Q: What does RPBE//r2SCAN+rVV10 give for the reaction OH* + MeSO3H → O3SMe* + H2O (surface group's replacement) on hydroxylated rutile SnO2(110) at terminal and bridging OH coverages of 4.7 and 4.7 per nm² (surface cell area 1.29 nm²) (remark: not checked against measurements; sensitive to the slab's thickness)?
A: The adsorption energy before reaction (negative if bound) is -0.10 eV, the ΔE_rxn from the separated reactants to the separated products is -0.04 eV, the energy of the separated products relative to the separated reactants, at the best site found is -0.16 eV, the reaction energy excluding product desorption (separated reactants to adsorbed products) is -0.30 eV and the desorption energy of the volatile product is 0.26 eV.